non-crystalline ZnSnO$_3$, reaction Zn-O + H2O → Zn-OH + H-O of one molecule with one Zn-O bond, at one 2.01 Å bond picked for a low transition state, with the attacked Zn bonded to 4 O, and the leaving O to 2 Sn and 1 Zn at angles of 98° and 132° to the bond, with the molecule beside it, before it reacts by r²SCAN+rVV10 (remark: a learned potential made the glass; other bonds change too) => Bader charge on the attacked Zn atom 1.35 e, AIM charge on the departing oxygen atom -1.29 e, Bader charge of the oxygen from the molecule -1.32 e, partial charge (Bader) on the transferred H 0.63 e